Simulation summary

tetragonal CaMnAs₂ (P4/nmm, #129); DFT (r2SCAN); electrons per atom (filled shells, Mn 3d): 5.6; band centre from the Fermi level (filled shells, Mn 3d): -3.48 eV; electrons per atom (filled shells, As 4s): 1.8; band centre from the Fermi level (filled shells, As 4s): -10.90 eV; electrons per atom (filled shells, As 4p): 4.1; band centre from the Fermi level (filled shells, As 4p): -2.94 eV
C8H12O4S (P21); r²SCAN+rVV10; electrons per atom (filled shells, S 3p): 4.0; band centre from the valence band top (filled shells, S 3p): -2.12 eV
cubic Y₄Ga₁₂Ge (Im3̄m, #229); DFT (r2SCAN); electrons per atom (filled shells, Ge 4s): 1.5; band centre from the Fermi level (filled shells, Ge 4s): -7.86 eV; electrons per atom (filled shells, Ge 4p): 2.5; band centre from the Fermi level (filled shells, Ge 4p): -3.99 eV
orthorhombic Er₅Ni₃Al₃Ge₄ (Pmmn, #59); DFT (r2SCAN); electrons per atom (filled shells, Er 5d): 2.2; band centre from the Fermi level (filled shells, Er 5d): -2.80 eV; electrons per atom (filled shells, Ni 3d): 8.9; band centre from the Fermi level (filled shells, Ni 3d): -2.17 eV; electrons per atom (filled shells, Al 3p): 2.2; band centre from the Fermi level (filled shells, Al 3p): -3.56 eV